{"compound": "Ta3V3RhNi", "space_group": "R3", "method": "AM05", "remark": "doubtful: it includes the strain energy of another functional's geometry", "energy of mixing from V6RhNi and Ta6RhNi in the Pm-3 structure [meV/atom]": 19.84}